Simulation summary

| crystal | symmetry | case | theory | remark | highest phonon wavenumber at q = 0 (without LO–TO splitting) [cm^-1] |
|---|---|---|---|---|---|
| Sn4SSe3 | No. 47 | on the lattice of Pb4SSe3 | HSE06 | without LO-TO splitting | 160 |
| GaAlN2 | R3m | - | r²SCAN | without LO-TO splitting | 728 |
| HgGeF6 | No. 148 | - | AM05 | without LO-TO splitting | 583 |
| Mg3Cu2In | P4/mmm | -1.5% biaxial strain in the (001) plane | r²SCAN | doubtful: the k-mesh, or the interpolation on it, may be too coarse; without LO-TO splitting | 266 |
| TaW2Mo | Pm | - | PBEsol | without LO-TO splitting | 238 |
| MoTa2N3 | No. 155 | - | PET-MAD-S 1.6 (machine-learned potential) | without LO-TO splitting | 524 |
| CdPSeS2 | C2/m | - | PET-OMat-S+D3(BJ) (machine-learned potential) | without LO-TO splitting | 544 |
| Pb4SSe2Te | No. 123 | +1% biaxial strain in the (001) plane, other dimensions held | GFN1-xTB (tight binding) | without LO-TO splitting | 247 |
| Hf3Ba4O10 | No. 139 | +1.5% shear strain between [100] and [001] | PET-OMat-S (machine-learned potential) | without LO-TO splitting | 682 |
| Bi3Ba6IBr2 | No. 12 | - | PBEsol | without LO-TO splitting | 105 |
| NiAsTe | No. 156 | - | BEEF-vdW | without LO-TO splitting | 226 |
| PtK2O2 | No. 36 | - | PBEsol | without LO-TO splitting | 542 |
| Ta3Ti2 | No. 166 | - | PBEsol | without LO-TO splitting | 197 |
| HgZn3SeTe3 | R3m | at 3 GPa | r²SCAN | without LO-TO splitting | 231 |
| CrV4 | No. 87 | - | PBEsol | without LO-TO splitting | 284 |
| Al3GaAs3Sb | No. 8 | - | r²SCAN | without LO-TO splitting | 361 |